Computed values

actinium oxychloride [P4/nmm] by HSE06 => calculated smallest direct band-gap energy Eg,dir 5.82 eV, calculated E_gap with SO coupling 5.71 eV
lanthanum protactinium oxide LaPaO₄ [I4₁/amd], ion: O, by: vacancy, directions: 3 by a search for hops corrected in HSE06 (with a learned potential, which alone relaxed some or all structures) => HSE06 hybrid-functional 3D percolation barrier for oxygen vacancy hopping 0.34 eV
TlS2 [I4/mcm] by r²SCAN+rVV10 => volume 23.6 Å^3/atom
La₁₇GdO₂₄Cl₆ [P2/m], temperature: 1200 by PET-OMat corrected by r²SCAN, by heating in classical dynamics => temperature of the first symmetry change of the time-averaged structure in molecular dynamics with a DFT-corrected potential 112 K